DFT results

Crystal	Space group	Theory	Result
Hf4InGaN2	P-6m2	r²SCAN	Hf–N nearest-neighbor distance 2.24 angstrom; Hf–Ga nearest-neighbor distance 2.86 angstrom; Hf–In nearest-neighbor distance 3.08 angstrom
CaGe2P2	P42mc	r²SCAN	Ge–P nearest-neighbor distance 2.30 angstrom; Ca–P nearest-neighbor distance 3.08 angstrom
Sc2Ir5GeB2	P4/mbm	r²SCAN	Ir–B nearest-neighbor distance 2.22 angstrom; Ir–Ge nearest-neighbor distance 2.62 angstrom; Sc–B nearest-neighbor distance 2.62 angstrom
VRu3Ir	P21/m	r²SCAN	V–Ru nearest-neighbor distance 2.61 angstrom; shortest Ru–Ru bond length 2.63 angstrom; Ru–Ir nearest-neighbor distance 2.65 angstrom
Ba5PI5	C2/m	r2SCAN+rVV10	Ba–P nearest-neighbor distance 3.10 angstrom; Ba–I nearest-neighbor distance 3.43 angstrom
Lu6IrBr10	P-1	r2SCAN+rVV10	Lu–Ir nearest-neighbor distance 2.58 angstrom; Lu–Br nearest-neighbor distance 2.74 angstrom
Rb2HgPoS	P21/m	r2SCAN+rVV10	Hg–S nearest-neighbor distance 2.40 angstrom; Hg–Po nearest-neighbor distance 2.90 angstrom; Rb–S nearest-neighbor distance 3.20 angstrom
FrAcPo2	R-3m	r2SCAN+rVV10	Ac–Po nearest-neighbor distance 3.43 angstrom; Fr–Po nearest-neighbor distance 3.96 angstrom
Pt8Ag	I4/mmm	r²SCAN	Pt–Ag nearest-neighbor distance 2.79 angstrom; shortest Pt–Pt bond length 2.79 angstrom
VFeCoNi	Pmmm	r²SCAN	Fe–Co nearest-neighbor distance 2.51 angstrom; V–Ni nearest-neighbor distance 2.51 angstrom
Ba2PtAu3Sn4	P-4m2	r²SCAN	Au–Sn nearest-neighbor distance 2.74 angstrom; Pt–Sn nearest-neighbor distance 2.74 angstrom; Ba–Pt nearest-neighbor distance 3.61 angstrom
SrPd4Ag2	I4/mmm	r²SCAN	shortest Ag–Ag bond length 2.68 angstrom; shortest Pd–Pd bond length 2.72 angstrom; Sr–Pd nearest-neighbor distance 2.96 angstrom